Formula & Symmetry & Case & Functional & Remark & Result & experimental value \\
\hline
trigonal Sc$_3$Cu$_2$ & P$\bar{3}$m1, trigonal & - & DFT (LDA) & doubtful: it includes the strain energy of another functional's geometry & formation energy -0.1 eV/atom & - \\
BaCa2Zn2CdIn & R-3m & 2 + 2 superlattice & rev-vdW-DF2 & - & density of states within about 0.4 eV of the Fermi level 0.658 states/eV per atom & - \\
orthorhombic Hf$_2$TaWSi$_2$ & Pmn2$_1$, orthorhombic & SL with (m, n) = (2, 2) & DFT-PBEsol & - & reflectance at 589 nm 51.04 %; refractive index at 589 nm 3.516; refractive index at 193 nm 2.045; extinction coefficient at 193 nm 2.036 & - \\
hcp Al & P6$_3$/mmc, hexagonal & - & DFT (r2SCAN) & - & elastic constant C33 142.3 GPa; elastic constant C44 20.19 GPa; Poisson's ratio (Hill average) 0.348; longitudinal speed of sound in a polycrystal 6.795 km/s; transverse speed of sound in a polycrystal 3.283 km/s; elastic Debye temperature 435.9 K & Al (Fm-3m): longitudinal speed of sound = 6300 m/s (mean value); Al (fcc, Fm-3m): Poisson's ratio = 0.35, transverse speed of sound = 3100 m/s (293 K), Debye temperature = 390 K (calorimetric) \\